Calculated properties

r2SCAN-D4//ωB97X-D3(BJ) run on homogeneous gas reaction in which TaBr5 and BH3 swap ligands to yield TaHBr4 and BH2Br (remark: not checked against measurements) finished: ΔH_rxn at 298 K = 25.5 kJ/mol
harmonic transition-state theory on rev-vdW-DF2 run on the reaction Mo(NH3)(CO)3* → Mo(CO)3* + NH3* on Mo/N-terminated β-Mo2N(001) (remark: this method missed its lab check on barriers) finished: log10 of the forward rate constant in s⁻¹ at 200 °C = 4.8, log10 of the forward rate constant in s⁻¹ at 300 °C = 6.5, log10 of the forward rate constant in s⁻¹ at 400 °C = 7.6
r2SCAN+rVV10 run on a free-standing (100) film of 6 cation layers cut from monoclinic (P21/c) ZrO2, with 2 NH3 taken up on each face per 28 Å² cell (remark: not checked against measurements; the lowest empty level may be a vacuum state; sensitive to the arrangement of H; the k-mesh can miss a band edge) finished: EA (average of both surfaces) = 0.46 eV, theoretical band gap (counting any surface states) = 4.09 eV
r2SCAN run on tungsten silicide WSi2 (space group I4/mmm, tetragonal), Ta_{Si} finished: q_Bader(Ta) = 1.06 e, Ta site moment, m(Ta) = 0.0 μ_B, relaxation volume ΔV_rel = 9.2 Å3, closest Ta-Si contact = 2.64 Å, closest Ta-W contact = 2.65 Å
r2SCAN-D4//PBE0-D3(BJ) run on gas-phase reaction Zr(NMe2)4 + H2S → Zr(NMe2)3(SH) + HNMe2 (remark: not checked against measurements; the reactants first form a complex; the barrier from the reactants' complex may be much higher) finished: ΔH‡ (298 K), one step, relative to separated reactants = -14.7 kJ/mol
CCSD(T)//ωB97X-D3(BJ) run on the gas-phase ion-pair formation e⁻ + YF3 → YF2⁺ + F⁻ + e⁻ (remark: not checked against measurements) finished: E_th (thermochemical, 0 K) = 9.86 eV
rev-vdW-DF2 run on SiHF_ads → SiH_ads + F_ads on silicon-terminated Mo5Si3(110) (remark: not checked against measurements) finished: surface reaction energy ΔE, each adsorbate in its own cell = 0.30 eV
r2SCAN+rVV10 run on α-AlF3(01-12) at its fivefold site, ligand transfer F* + HCOOH → HCOO* + HF, which hands HCOO to a top Al atom (originally bonded to 5 F), 1.92 nm² cell finished: O-Al separation at the saddle point (bond formed in the reaction) = 1.84 Å, H-F separation at the saddle point (bond formed in the reaction) = 1.00 Å, hydrogen-oxygen distance in the transition-state geometry, for the bond that breaks = 1.40 Å, lower bound on ν‡, the imaginary frequency at the saddle point = 195 cm^-1
r2SCAN+rVV10 run on hydroxylated monoclinic HfO2(-111), with 2.3 terminal OH and 2.3 bridging OH per nm², after adsorbing 6.1 HCl per nm², 1.31 nm² cell finished: mean Bader charge before modification of surface O bonded to 1 H of the added atoms = -1.31 e, mean Bader charge of surface O bonded to 1 added H, after modification = -1.31 e, average initial length of the O–Hf back bonds left unbroken by the modification, for surface O atoms that bond to 1 added H = 2.152 Å, ⟨d(O–Hf)⟩ of the intact back bonds after modification for surface O bonded to 1 of the added H atoms = 2.246 Å
r2SCAN run on amorphous InGaZnO4 of low density (4.75 g/cm³), O atom (bonded to 2 In and 1 Zn; 3.95 Å from the defect) at an O vacancy holding one H (charge -1; as H on metal; the missing O was bonded to 1 In, 1 Ga and 1 Zn; nearest metals Zn at 1.6 Å, Ga at 2.0 Å, In at 2.5 Å, Ga at 3.2 Å and Zn at 3.7 Å) (remark: such values missed their lab check; a learned potential made the glass; metals trap two of the electrons, and in HSE06 such forms are almost never as stable as charge +1) finished: ¹⁷O quadrupolar coupling constant C_Q = 4.58 MHz, electric field gradient asymmetry parameter = 0.41
HSE06 run on Pca21-phase HfO2 doped with 6.25% Al and 6.25% Sc (cation-site basis) and containing 3.12% compensating O vacancies (O-site basis), σ = 0, single SQS configuration, Hf28Al2Sc2O62 (remark: the polar phase is strongly distorted; the cell is held, and may deform if free) finished: orientationally averaged static dielectric constant, clamped cell = 34.7, ε_11^S (static, a = long axis) = 20.4, clamped static relative permittivity along b = 24.2, polar-axis (c) static dielectric constant, strain-clamped = 59.5
RPBE run on (133) twin boundary in C54-structured TiSi2, with a the shortest axis and c the longest (remark: not checked against measurements) finished: work of separation, W_sep = 3.04 J/m2
ωB97M-V//ωB97X-D3(BJ) run on YCl3(NH3) → YCl3 + NH3 (gas phase) (remark: not checked against measurements) finished: bond cleavage energy at 0 K = 1.47 eV
ωB97X-D3(BJ) run on homogeneous gas reaction in which BBr3 and AlH3 swap ligands to yield BHBr2 and AlH2Br finished: distance between the B and Br atoms of the reacting bond in the first reactant = 1.89 Å, Mayer bond order of the reacting B-Br bond in the first reactant = 1.38, Hirshfeld atomic charge on boron in reactant 1 = 0.09 e, reacting Al-H bond distance in reactant 2 = 1.59 Å, MBO of the reacting Al–H bond in reactant 2 = 0.95, net atomic charge of Al in the second reactant from Hirshfeld analysis = 0.49 e
r2SCAN run on amorphous gallium zinc oxide with an atomic Ga:Zn ratio of 1:2, O atom (bonded to 1 Ga and 2 Zn at 1.81 to 1.88 Å), quenched structure 1, no defects (remark: such values missed their lab check; a learned potential made the glass) finished: ¹⁷O quadrupolar coupling constant C_Q = 4.42 MHz, electric field gradient asymmetry parameter = 0.56
PBEsol run on GaN in the flat-layer P6_3/mmc-type hexagonal structure (planarity imposed), with Ca on 8.33% and Ta on 4.17% of cation sites, σ = 0, single SQS configuration, Ga42Ca4Ta2N48 (remark: not checked against measurements) finished: lattice parameter a = 3.381 Å, c = 4.680 Å
r2SCAN ΔSCF on r2SCAN+rVV10 geometries run on gaseous niobium pentafluoride (NbF5), F atom (bonded to Nb; F-Nb 1.84 Å; one of 3 alike), isolated molecular species (remark: its lab check passed, but lacked some of these elements) finished: F 1s photoelectron peak position on a vacuum-referenced binding-energy scale calibrated with one experimental line = 693.27 eV, E_B(F 1s) − E_B(F 1s, F bonded to H in HF gas) = -1.04 eV, F 1s initial-state shift vs. H-bound F in HF(g) = 1.34 eV, electronic relaxation part of the fluorine 1s XPS shift, referenced to F attached to H in HF vapour = -2.38 eV
binary-encounter-Bethe (BEB) theory on Hartree-Fock orbitals with an ωB97M-V threshold run on gaseous [CuI]2, name: copper monoiodide dimer (remark: not checked against measurements; Hartree-Fock's electronic state may differ from DFT's) finished: total EI cross section (70 eV) = 15.3 Å², total EI cross section (100 eV) = 14.9 Å², total EI cross section (200 eV) = 12.3 Å², total EI cross section (500 eV) = 7.89 Å², total EI cross section (1000 eV) = 5.04 Å²
ωB97M-V//ωB97X-D3(BJ) run on gaseous GaH(OH2), name: aquahydridogallium finished: energy of the relaxed cation relative to the cation at the neutral geometry = -0.36 eV
PBE0-D3(BJ)//ωB97X-D3(BJ) run on gas-phase dissociative electron attachment e⁻ + NEt2 → NEt⁻ + C2H5, parent molecule: diethylaminyl radical (remark: not checked against measurements) finished: E_th (thermochemical, 0 K) = 2.89 eV
r2SCAN+rVV10 run on freestanding AlN thin film with (11-20) orientation and 10 cation layers derived from the wurtzite structure (P63mc), adsorbate density 3 HF/27 Å² on each face (remark: not checked against measurements) finished: surface energy γ (mean of both faces, relative to the crystal and free HF at 0 K) = -1.94 J/m2, energy relative to bulk wurtzite (P63mc) and isolated HF at 0 K = -322.4 meV per cation, adsorption energy per HF relative to the bare film (negative if favorable) = -2.598 eV
r2SCAN on r2SCAN+rVV10 geometries run on bare Ge(100), with buckled dimers (p(2×2)), adsorbed product of the step MoO2Cl2 → MoO2Cl* + Cl*, coverage 0.78 per nm² (remark: the product may have lower forms) finished: vacuum-level shift upon adsorption (vs. the adsorbate-free surface) = 0.51 eV
r2SCAN with half a core hole run on a-InGaZnO (In:Ga:Zn = 3:1:1), O atom (neighbours Ga at 1.85 Å (which has 4 O), Zn at 1.95 Å (4 O), In at 2.24 Å (6 O), In at 2.30 Å (5 O)), pristine, quenched model 4, 1 eV broadening, energies calibrated against the measured ZnO peak (remark: such values missed their lab check; a learned potential made the glass) finished: O K-edge absorption onset at a cross section of 0.25 Mb = 532.03 eV, E_centroid (O K-edge XAS, 528–548 eV) = 538.94 eV, O K-edge XAS peak position (1st of 4 peaks) = 534.8 eV, position of the 2nd of 4 oxygen K-edge absorption peaks = 537.3 eV, O K-edge absorption peak energy (3rd of 4 peaks) = 540.1 eV, location of the 4th of 4 maxima in the O K-edge absorption cross-section = 546.8 eV
ωB97M-V without VV10//ωB97X-D3(BJ) run on gaseous RhH(PF3), name: hydrido(trifluorophosphine)rhodium (remark: not checked against measurements) finished: static electronic polarizability (α_xx + α_yy + α_zz)/3 = 8.67 Å3
ωB97M-V//ωB97X-D3(BJ) run on gas-phase dissociative ionization e⁻ + SiEt(OMe) → Si(OMe) + C2H5⁺ + 2 e⁻ (remark: not checked against measurements) finished: E_th (thermochemical, 0 K) = 11.00 eV
r2SCAN+rVV10 run on polar orthorhombic (Pca21) ZrO2 with Ce on 6.25% of the cation sites, (001) film at +1% biaxial strain, one quasi-random Zr30Ce2O64 cell, uniform polarization reversal with oxygen crossing the cation planes, through Pbcm (remark: not checked against measurements) finished: energy barrier for polarization reversal = 134.3 meV per formula unit, total energy change on polarization reversal with the dopant configuration frozen = -0.1 meV per formula unit, P_sp (half the switching charge along c) = 69.6 μC/cm2
PBE0-D3(BJ)//ωB97X-D3(BJ) run on the gas-phase ion-pair formation e⁻ + CrOF2 → CrF2⁺ + O⁻ + e⁻ (remark: not checked against measurements) finished: E_th (thermochemical, 0 K) = 13.00 eV
r2SCAN run on tantalum nitride Ta4N5 (space group I4/m, tetragonal), Ag_{i} migration finished: Bader charge on Ag in the most stable configuration = 0.50 e, local magnetic moment on Ag in the most stable configuration = 0.0 μ_B, relaxation volume in the lowest-energy state = 10.3 Å3, closest Ag-N contact in the lowest-energy structure = 2.29 Å
HSE06 (partly with r2SCAN force constants) + T-matrix and Boltzmann transport run on aluminum arsenide AlAs, arsenic monovacancy (V_As), +1 charge state, 1 × 10²⁰ defects per cm³, excluding phonon scattering by free carriers (remark: the same calculation in r2SCAN missed its lab check on dopants that give free carriers; the defect's scattering is probably a little low; a lower structure may have been missed; this charge state may not be the stable one; rough, as an atom is too loosely held to be harmonic) finished: lattice contribution to the thermal conductivity at 200 K = 23.8 W/m·K, lattice contribution to the thermal conductivity at 400 K = 17.5 W/m·K, lattice contribution to the thermal conductivity at 600 K = 14.0 W/m·K
r2SCAN+rVV10 run on Si0.5Ge0.5(100)-(2×1) with its dimer atoms each bearing one F, etch step (*Ge)2(*SiF)GeF → the surface without it + GeF2(g) (GeF2 leaving, with its neighbour's F), in-plane supercell area: 1.22 nm2 (remark: not checked against measurements; for the first to leave a perfect terrace; one random arrangement of the alloy) finished: reaction energy excluding product desorption = 3.72 eV
ωB97M-V//ωB97X-D3(BJ) run on the gas-phase dissociation MoCl(NH2)⁺ → Mo(NH2) + Cl⁺ (remark: not checked against measurements; a structure keeps a stray imaginary mode) finished: reaction energy for dissociation at 0 K = 9.77 eV
r2SCAN on r2SCAN+rVV10 geometries run on amorphous SiO2 with 4.1 Si-CH3 groups/nm², N atom (in a molecule with no bond to the surface; bonded to 2 H and C) of intact adsorbed aniline, adsorbed at an areal density of 0.69/nm² (remark: one small patch, and a learned potential made the glass) finished: N Bader charge (ground state) = -1.28 e, N Bader charge (core-hole state, incl. hole charge) = -1.28 e, change in adsorbate Bader electron population from the ground state to the core-hole state (overestimates electron transfer) = 0.08